DFT results

We ran DFT-LDA on a (1 1 0)-oriented surface of C1b MnPtSb (8.8 Å thin film) and found that its near-Fermi-level density of states (DOS, window half-width ≈ 0.2 eV) is 0.307 states/eV per atom, its spin polarization near the Fermi level is 71.84 % and its maximum site-projected spin moment is 3.949 μB. When a (0 0 1)-oriented surface of ε-FeSi-type NiSi (6.7 Å thin film) is calculated with r2SCAN meta-GGA, the near-Fermi-level density of states (DOS, window half-width ≈ 0.2 eV) is 0.357 states/eV per atom. We ran DFT (PBEsol) on a (1 0 0)-oriented surface of LiLaBi$_{2}$ [P4/nmm] (9.1 Å thin film) and found that its near-Fermi-level density of states (DOS, window half-width ≈ 0.2 eV) is 0.446 states/eV per atom. We ran DFT (PBE) on B$_{4}$N$_{2}$AsP [R3m] and found that its near-Fermi-level density of states (DOS, window half-width ≈ 0.2 eV) is 0.059 states/eV per atom. We ran DFT (PBE) on a (1 1 0)-oriented surface of PtNiGa$_{2}$ [P4/mmm] (8.5 Å thin film) (remark: doubtful) and found that its near-Fermi-level density of states (DOS, window half-width ≈ 0.2 eV) is 0.497 states/eV per atom. We ran PW91 on a (0 1 0)-oriented surface of CoPt$_{2}$Ni$_{2}$ [Imm2] (7.2 Å thin film) and found that its near-Fermi-level density of states (DOS, window half-width ≈ 0.2 eV) is 1.424 states/eV per atom, its spin polarization near the Fermi level is -59.91 % and its maximum site-projected spin moment is 1.930 μB. When PdBr$_{2}$ [R-3m] is calculated with LDA (VWN), the near-Fermi-level density of states (DOS, window half-width ≈ 0.2 eV) is 1.600 states/eV per atom and the ⟨v$_{F}$⟩ is 2.385 10⁵ m/s. When a (0 0 1)-oriented surface of C54-TiSi$_{2}$ (6.4 Å thin film) is calculated with PBE+rVV10L, the near-Fermi-level density of states (DOS, window half-width ≈ 0.2 eV) is 0.926 states/eV per atom. When a (10-10)-oriented surface of CuTiSn [P6$_{3}$mc] (11.5 Å thin film) is calculated with DFT (PBE), the near-Fermi-level density of states (DOS, window half-width ≈ 0.2 eV) is 0.764 states/eV per atom. When the (100) surface of VCoCu [I4mm] (4.5 Å film) is calculated with DFT-LDA, the near-Fermi-level density of states (DOS, window half-width ≈ 0.2 eV) is 1.391 states/eV per atom, the spin polarization near the Fermi level is -24.97 % and the maximum site-projected spin moment is 1.088 μB. When Ag [C2/m] is calculated with SCC-DFTB (tight binding), the near-Fermi-level density of states (DOS, window half-width ≈ 0.2 eV) is 0.336 states/eV per atom and the ⟨v$_{F}$⟩ is 11.67 10⁵ m/s. When a (1 0 0)-oriented surface of γ-Nb$_{4}$N$_{3}$ (8.7 Å thin film) is calculated with DFT (PBEsol), the near-Fermi-level density of states (DOS, window half-width ≈ 0.2 eV) is 0.599 states/eV per atom.